ordered Rb₀.₂₅K₀.₇₅H (space group Pm3̄m, #221); DFT (PBEsol); static relative permittivity: 8
rock-salt barium monosulfide; DFT-LDA; static relative permittivity: 14 [observed: static permittivity = 11.3]
MgCdBeS3 (space group P3m1); DFT (PBEsol); static relative permittivity: 9
YInN₂ (space group P4̄m2, #115); DFT (PBEsol); static relative permittivity: 12
ScInAlN₃ (space group P3m1, #156); DFT (PBEsol); static relative permittivity: 34
Si₂P₂O (space group Cmc2₁, #36); DFT (PBEsol); static relative permittivity: 11
Li₄Mg₃ZnAs₄ (space group P4̄3m, #215); DFT (PBEsol) (remark: doubtful); static relative permittivity: 14
ordered Li₂Se₀.₅S₀.₅ (space group R3̄m, #166), periodic 1/1 multilayer; DFT (PBEsol); static relative permittivity: 8
CaCP₂ (space group R3̄m, #166); DFT (PBEsol) (remark: doubtful); static relative permittivity: 18
Na5LiS3 (space group Imm2); DFT (PBEsol); static relative permittivity: 8
ordered ZnS₀.₅Se₀.₅ (space group P4̄m2, #115), (001) biaxial strain, ε = +1.5%; DFT (PBEsol); static relative permittivity: 10
magnesium monoxide (space group Fm3̄m, #225); DFT-LDA; static relative permittivity: 10 [observed: static permittivity = 9.65 (cubic, 298 K)]
Ca₆AsP₂I₃ (space group C2/m, #12); DFT (PBEsol); static relative permittivity: 12
ordered Sc₀.₅In₀.₅N (space group R3m, #160); DFT (PBEsol); static relative permittivity: 13
wurtzite GaN (space group P63mc), -0.8% biaxial strain in the (11-20) plane; DFT (PBEsol); static relative permittivity: 10 [observed: unstrained GaN (P63mc): static permittivity = 9 (300 K)]
NaLiN₂O₆ (space group R3̄, #148); DFT (PBEsol); static relative permittivity: 6
zinc germanium dinitride (space group R3̄m, #166); RPBE (remark: doubtful); static relative permittivity: 84
LiCuGa₂Te₄ (space group I4̄, #82); DFT (PBEsol) (remark: doubtful); static relative permittivity: 13
GaScAl₂N₄ (space group R3̄m, #166); DFT (PBEsol); static relative permittivity: 33
zinc-blende lithium iodide; DFT-LDA; static relative permittivity: 5 [observed: LiI (Fm-3m): static permittivity = 16.85]
ordered Na₀.₂₅Li₀.₇₅Br (space group Pm3̄m, #221); DFT (PBE); static relative permittivity: 38
HfNiGe (space group F4̄3m, #216); DFT (PBEsol) (remark: doubtful); static relative permittivity: 24
Mg₂SiGeO₆ (space group R3, #146); DFT (PBEsol); static relative permittivity: 10
Na₂HgS₂ (space group I4/mmm, #139); DFT (PBEsol); static relative permittivity: 7